Computed values

Crystal & Space group & Case & Functional & Remark & Result \\
\hline
Ni15O16 & R-3m & - & DFT (r2SCAN) & the magnetic order is undecided & net moment 0.00 μB/atom \\
purple gold (AuAl2) & - & - & DFT (r2SCAN) & - & bulk modulus 119 GPa \\
TiVB4 & P6/mmm, #191 & - & DFT (r2SCAN) & - & volume 8.1 Å³/atom \\
Ag2HgGeSe3S (010) & Cm, #8 & - & r2SCAN+rVV10 & - & surface energy 0.46 J/m2 \\
TiMnFe4 & P-3m1, #164 & - & DFT (r2SCAN) & - & energy of formation -0.03 eV/atom \\
La3Pd3Cu2 & P-62m & neutral Pd vacancy, Pd-rich & DFT (r2SCAN) & - & defect formation energy 1.74 eV \\
Zn8MoP8Se7S16 & Cm & - & G₀W₀@r2SCAN (with r2SCAN's spin-orbit coupling added) & - & computed least direct gap by G0W0 with spin-orbit coupling 1.33 eV; computed excess of the least direct gap over the band gap by G0W0 with spin-orbit coupling 0.18 eV \\
ordered Hf1.5Zr0.5C & R-3m, #166 & - & r2SCAN+rVV10 & - & volume 16.4 Å³/atom \\